Formula; System; Functional; Remark; Energy change on dissociation at 0 K [eV]
the gas-phase dissociation SeCl(OiPr)⁻ → Se(OiPr) + Cl⁻; -; ωB97M-V//ωB97X-D3(BJ); not checked against measurements; 0.72
the gas-phase dissociation RhCp(CO)(N2)⁺ → RhCp(N2) + CO⁺; -; ωB97M-V//ωB97X-D3(BJ); "not checked against measurements; a ground state's spin is unsure"; 9.34
the gas-phase dissociation TaF5(NCMe)⁻ → TaF4(NCMe)⁻ + F; NCMe: acetonitrile; ωB97M-V//ωB97X-D3(BJ); not checked against measurements; 5.45
dissociation of rearranged WI6⁺ into WI5 and I⁺ in the gas phase; -; ωB97M-V//ωB97X-D3(BJ); "not checked against measurements; far from the other functionals; includes a large, rough spin-orbit shift"; 3.47
gas-phase dissociation Ir(Me-amd)(CO)⁻ (rearranged) → Ir(CO)⁻ + Me-amd; Me-amd: N,N'-dimethylacetamidinato; ωB97M-V//ωB97X-D3(BJ); not checked against measurements; 3.87
gas-phase dissociation VMe4⁻ → VMe3 + CH3⁻; -; ωB97M-V//ωB97X-D3(BJ); not checked against measurements; 3.76
gas-phase reaction POBr2⁻ → POBr⁻ + Br; -; ωB97M-V//ωB97X-D3(BJ); not checked against measurements; 3.29
the gas-phase dissociation Si(allyl)Cl3⁺ → SiCl3⁺ + allyl; -; ωB97M-V//ωB97X-D3(BJ); not checked against measurements; 1.94
gas-phase dissociation InH3(AsH3)⁺ (in loosely held pieces) → InH3 + AsH3⁺; -; ωB97M-V//ωB97X-D3(BJ); not checked against measurements; 2.52
the gas-phase dissociation SnCl(OH)⁻ → Sn(OH)⁻ + Cl; -; ωB97M-V//ωB97X-D3(BJ); not checked against measurements; 4.42
O⁺ elimination from SbO2(OH)⁺ in vacuum to yield SbO(OH); -; ωB97M-V//ωB97X-D3(BJ); not checked against measurements; 5.00
gas-phase dissociation SnH(OMe)⁺ → Sn(OMe) + H⁺; -; ωB97M-V//ωB97X-D3(BJ); not checked against measurements; 7.54
gas-phase dissociation CuCp(OH)⁺ → Cu(OH)⁺ + Cp; -; ωB97M-V//ωB97X-D3(BJ); not checked against measurements; 3.03
gas-phase dissociation HfF3(NMe2)⁻ → HfF2(NMe2) + F⁻; -; ωB97M-V//ωB97X-D3(BJ); not checked against measurements; 3.63
gas-phase dissociation CH3CCl3⁺ (in loosely held pieces) → CH3CCl2⁺ + Cl; parent molecule: 1,1,1-trichloroethane; ωB97M-V//ωB97X-D3(BJ); not checked against measurements; 0.15
gas-phase dissociation GeMe2(tBu)⁺ → GeMe2 + tBu⁺; -; ωB97M-V//ωB97X-D3(BJ); "not checked against measurements; a structure keeps a stray imaginary mode"; 2.17